Computed values

| Compound | Space group | Case | Functional | Result |
|---|---|---|---|---|
| ZrHfO4 | I-4m2 | - | GGA-PBE | theoretical min. direct gap 4.252 eV |
| Y2CdP2Br2 | R3m | biaxially strained by -1.5% in the (0001) plane | r²SCAN | a-axis lattice constant 8.123 Å; unit cell dimension c 21.26 Å; mass density 4.200 g/cm³; average distance from each atom to its closest neighbor 2.647 Å; minimum first-shell coordination distance d_min of P 2.399 Å; longest P bond length in the first coordination shell 2.678 Å |